DFT results

At the PBEsol level, Zr2Ti3Al3 (space group F222, no. 22) shows a volume of 17.5 Å³/atom. At the HSE06 level, the (100) surface of Ta8W (space group I4/mmm) (19.6 Å film) (remark: doubtful: it includes the strain energy of another functional's geometry) shows a surface energy per unit area of 2.60 J/m^2.